Simulation summary

Cr₂Ca₃Si₃O₁₂ (Ia-3d, #230) / AM05 / spin moment of Cr: 2.38 μB
orthorhombic Cr₇C₃ / r2SCAN+D4 / spin moment of Cr: 1.15 μB